First-principles data

dissociation of adsorbed CH3NCH2 into adsorbed CH3NCH and an adsorbed H atom on Ni-terminated δ-Ni2Si(100) (axes b < a < c) by harmonic transition-state theory on r2SCAN+rVV10//rev-vdW-DF2 (remark: the same calculation in rev-vdW-DF2 missed its lab check on barriers) -> log10 of the rate constant of the forward reaction in s⁻¹ at 200 °C 10.0, log10 of the rate constant of the forward reaction in s⁻¹ at 300 °C 10.4, log10 of the rate constant of the forward reaction in s⁻¹ at 400 °C 10.6, log₁₀(k_−1/s⁻¹), reverse step, per site with θ = 1 for each reacting adsorbate, T = 300 °C 9.1, reactive sticking coefficient at 300 °C (log10) 0.0
reaction Mo(Cp)* + H* → Mo* + CpH* on Mo/Si-terminated tetragonal MoSi2(110) by harmonic transition-state theory on r2SCAN+rVV10//rev-vdW-DF2 (remark: the same calculation in rev-vdW-DF2 missed its lab check on barriers; the saddle has no imaginary mode on a rigid slab; the saddle is only one stage's, and another may be higher; DFT didn't follow the whole path) -> log10 k_fwd (s⁻¹ per site, unit coverages) at 200 °C -15.0, log10 k_fwd (s⁻¹ per site, unit coverages) at 300 °C -10.3, log10 k_fwd (s⁻¹ per site, unit coverages) at 400 °C -7.1, log₁₀(k_−1/s⁻¹), reverse step, per site with θ = 1 for each reacting adsorbate, T = 300 °C 5.5
reaction Ru(CF3C(O)CC(CF3)O)(hfac)(CO)2* → Ru(hfac)(CO)2* + CF3C(O)CC(CF3)O* on Ru(0001), hfac: hexafluoroacetylacetonate by harmonic transition-state theory on rev-vdW-DF2 (remark: this method missed its lab check on barriers; close to its periodic image, so may depend on the cell's size) -> log10 of the rate constant of the forward reaction in s⁻¹ at 200 °C 3.2, log10 of the rate constant of the forward reaction in s⁻¹ at 300 °C 4.9, log10 of the rate constant of the forward reaction in s⁻¹ at 400 °C 6.0, log₁₀(k_−1/s⁻¹), reverse step, per site with θ = 1 for each reacting adsorbate, T = 300 °C -1.4
the reaction Mo(CH2CHCH2)(CO)* → Mo(CH2CHCH2)* + CO* on Mo(321) by harmonic transition-state theory on RPBE//rev-vdW-DF2 (remark: the saddle has no imaginary mode on a rigid slab) -> log10 of the rate constant of the forward reaction in s⁻¹ at 200 °C 5.0, log10 of the rate constant of the forward reaction in s⁻¹ at 300 °C 6.4, log10 of the rate constant of the forward reaction in s⁻¹ at 400 °C 7.3, log₁₀(k_−1/s⁻¹), reverse step, per site with θ = 1 for each reacting adsorbate, T = 300 °C 8.8
conversion of surface-bound cyclo[CCCH2CH2CHCHCH2CH] to cyclo[CCCH2CHCHCHCH2CH] by O adatoms, with OH* as co-product, on Rh(211) by harmonic transition-state theory on RPBE//rev-vdW-DF2 -> log10 k_fwd (s⁻¹ per site, unit coverages) at 200 °C -4.2, log10 k_fwd (s⁻¹ per site, unit coverages) at 300 °C -1.2, log10 k_fwd (s⁻¹ per site, unit coverages) at 400 °C 1.0, log₁₀(k_−1/s⁻¹), reverse step, per site with θ = 1 for each reacting adsorbate, T = 300 °C -2.7
reaction Al(acac)(CH3)* → Al(CH3)* + acac* on Co(0001), acac: acetylacetonate by harmonic transition-state theory on optB88-vdW//rev-vdW-DF2 (remark: the same calculation in rev-vdW-DF2 missed its lab check on barriers) -> log10 of the rate constant of the forward reaction in s⁻¹ at 200 °C 2.4, log10 of the rate constant of the forward reaction in s⁻¹ at 300 °C 4.3, log10 of the rate constant of the forward reaction in s⁻¹ at 400 °C 5.7, log₁₀(k_−1/s⁻¹), reverse step, per site with θ = 1 for each reacting adsorbate, T = 300 °C 11.0
elementary reaction *Al(Me-amd)(CH3)2 → *Al(Me-amd)(CH3) + *CH3 on Al3Sc(111) (Al/Sc termination), Me-amd: N,N'-dimethylacetamidinate by harmonic transition-state theory on RPBE//rev-vdW-DF2 (remark: the reactant is unbound in this method, so this means little) -> log10 of the rate constant of the forward reaction in s⁻¹ at 200 °C 8.7, log10 of the rate constant of the forward reaction in s⁻¹ at 300 °C 9.6, log10 of the rate constant of the forward reaction in s⁻¹ at 400 °C 10.2
CH2_ad → CH_ad + H_ad on TiSi2(021) (C49 phase, Si termination, axes b > c > a) by harmonic transition-state theory on rev-vdW-DF2 (remark: this method missed its lab check on barriers) -> log10 of the rate constant of the forward reaction in s⁻¹ at 200 °C 6.2, log10 of the rate constant of the forward reaction in s⁻¹ at 300 °C 7.3, log10 of the rate constant of the forward reaction in s⁻¹ at 400 °C 8.2, log₁₀(k_−1/s⁻¹), reverse step, per site with θ = 1 for each reacting adsorbate, T = 300 °C 3.6